Computed values

compound & symmetry & system & method & remark & result \\
\hline
AlGa$_{2}$InSb$_{4}$ & I$\bar{4}$ & B at the Al position ($\mathrm{B_{Al}}$), 1 of 4 replaced & r2SCAN meta-GGA & - & cell length a 6.205 Å; c 12.35 Å; ⟨d⟩ from the doped site to its 4 NNs 2.386 Å; relative change in volume per atom -2.667 % \\
Sn2GeTe2Se2 & C2/m & - & DFT-LDA & - & volume 26.9 A^3/atom \\
Mo$_{6}$TaW & P4/mmm & neutral Mo vacancy ($\mathrm{V_{Mo}}$) (site 1 of 3), calculated in a cell of 32 atoms & DFT (PBEsol) & - & electronic density of states near the Fermi level (within about 0.4 eV) 0.614 states/eV per atom \\
Ba$_{2}$N$_{2}$Ru & I4/mmm & neutral N vacancy ($\mathrm{V_{N}}$), calculated in a cell of 25 atoms & vdW-DF-cx & - & net spin magnetic moment per cell 3 μ_B; largest atomic spin magnetic moment 1.424 μ_B \\
stannite-type Cu$_{2}$Se$_{4}$SnZn & - & Mo at the Sn position ($\mathrm{Mo_{Sn}}$), 1 of 5 replaced & DFT (PBEsol) & - & net spin magnetic moment per cell 1.926 μ_B; largest atomic spin magnetic moment 1.237 μ_B \\
Pd2Sn & Pnma & W substituting for Sn, 1 in 8 & HISS & - & electronic density of states near the Fermi level (within about 0.4 eV) 0.343 states/eV per atom \\
NbSi$_{2}$TiY$_{2}$ & P$\bar{4}$m2 & neutral Ti vacancy ($\mathrm{V_{Ti}}$), calculated in a cell of 24 atoms & r2SCAN meta-GGA & - & average outward breathing displacement of the defect's nearest neighbours -0.004 Å; maximum displacement of a host atom from its unrelaxed position 0.078 Å \\
InN$_{4}$Sc$_{2}$Y & P2/m & neutral N vacancy ($\mathrm{V_{N}}$) (next to 2 In, 3 Sc and 1 Y), calculated in a cell of 32 atoms & HSEsol & doubtful & net spin magnetic moment per cell 0.000 μ_B; largest atomic spin magnetic moment 0.000 μ_B \\
Mo2AlC & R3m & Nb substituting for Mo (site 2 of 2), 1 in 14 & r²SCAN+rVV10 & - & ΔE$_{sub}$ -0.85 eV \\
Ta5Si3 & Fmmm & Ag substituting for Ta (11-fold site), 1 in 20 & r2SCAN meta-GGA & - & electronic density of states near the Fermi level (within about 0.4 eV) 0.319 states/eV per atom \\
(001)-oriented orthorhombic antiperovskite Ba$_{3}$OSi surface & - & d$_{slab}$ = 3.7 Å & DFT (PBEsol) & - & valence band maximum below the vacuum level 2.17 eV \\
SeSnTe & Pnma & Sb at the Sn position ($\mathrm{Sb_{Sn}}$), 1 of 8 replaced & HSE06 hybrid DFT & - & electronic density of states near the Fermi level (within about 0.4 eV) 0.185 states/eV per atom \\
Ba2AuCu & R3m & (11-20) surface, 4.5 Å film & DFT (PBEsol) & - & work function Φ 2.76 eV \\
(001)-oriented La$_{2}$O$_{5}$Sr$_{2}$ surface & Cmce & d$_{slab}$ = 10.2 Å & vdW-DF-C09 & doubtful: it includes the strain energy of another functional's geometry & γ$_{surf}$ 1.72 J/m^2 \\
Fe3Ni2Pt4 & Imm2 & - & DFT (PBEsol) & - & average distance from Ni to its 12 nearest neighbors 2.614 Å \\
(0001)-oriented NiSe surface & P6$_{3}$/m & d$_{slab}$ = 3.7 Å & DFT-LDA & doubtful: it includes the strain energy of another functional's geometry & γ$_{surf}$ 0.59 J/m^2 \\
(010)-oriented Cu$_{2}$O$_{5}$Sr$_{3}$ surface & Immm & d$_{slab}$ = 3.9 Å & HSE06 hybrid DFT & - & conduction band minimum below the vacuum level 3.43 eV \\
AlPSe3 & R3 & sheet, 1 layer & rVV10 & doubtful & conduction band minimum below the vacuum level 4.32 eV \\
Sb$_{2}$SiZr$_{6}$ & P31m & - & r²SCAN-L & doubtful: the average over energy may be far from the value at the Fermi level itself, and can even change the other way & electronic density of states near the Fermi level (within about 0.4 eV) 0.609 states/eV per atom \\
Hf$_{2}$Si$_{2}$TaW & Pmn2$_{1}$ & - & r2SCAN meta-GGA & - & ΔE$_{f}$ -0.74 eV per atom \\
ordered As$_{2}$Te$_{1.5}$S$_{1.5}$ & Cm & - & TPSSh & - & calculated band gap 1.16 eV \\
(110)-oriented Au$_{5}$Cu$_{4}$Ge surface & P4/mmm & d$_{slab}$ = 4.4 Å & DFT (PBEsol) & - & electronic density of states near the Fermi level (within about 0.2 eV) 0.341 states/eV per atom \\
TaNiB & Cmcm & (001) surface, 4.6 Å film & WC & doubtful: it includes the strain energy of another functional's geometry & γ$_{surf}$ 3.43 J/m^2 \\
BaGe$_{2}$YZn$_{2}$ & P6$_{3}$/mmc & Ag at the Zn position ($\mathrm{Ag_{Zn}}$), 1 of 12 replaced & HSE06 hybrid DFT & - & electronic density of states near the Fermi level (within about 0.4 eV) 0.436 states/eV per atom \\
AsSe$_{3}$Y$_{4}$ & Pm$\bar{3}$m & neutral Y interstitial ($\mathrm{Y_{i}}$), 32-atom supercell, referenced to the pure elements & r²SCAN+D3(BJ) & - & energy of formation 6.21 eV \\
(11$\bar{2}$0)-oriented AgAuSr surface & P$\bar{6}$m2 & d$_{slab}$ = 9.4 Å & MACE-MPA-0 (machine-learned potential) & - & γ$_{surf}$ 0.60 J/m^2 \\
(110)-oriented NiRh$_{8}$ surface & I4/mmm & d$_{slab}$ = 11.3 Å & HSE03 & - & work function Φ 5.13 eV \\
BiSb$_{4}$Sn$_{5}$ & Fmmm & - & DFT-LDA & - & electronic density of states near the Fermi level (within about 0.4 eV) 0.527 states/eV per atom \\
(110)-oriented Mn$_{3}$TaTi$_{2}$ surface & P4/mmm & d$_{slab}$ = 8.4 Å & DFT (PBEsol) & doubtful & electronic density of states near the Fermi level (within about 0.2 eV) 1.328 states/eV per atom \\
MnSe$_{4}$Ti & C2/m & 2D sheet, 2 layers thick & vdW-DF2 & - & work function Φ 5.61 eV \\
(001)-oriented AuGa$_{5}$Ti$_{6}$ surface & Immm & d$_{slab}$ = 17.7 Å & HISS & - & work function Φ 4.20 eV \\
In$_{3}$Se$_{4}$ & P$\bar{4}$3m & P at the Se position ($\mathrm{P_{Se}}$), 1 of 16 replaced & MACE-MPA-0 (machine-learned potential) & - & ΔE$_{sub}$ 0.38 eV \\